Within vdW-DF3-opt1, AlGa$_{5}$P$_{6}$ (C222, no. 21) is found to have a calculated band gap of 1.53 eV.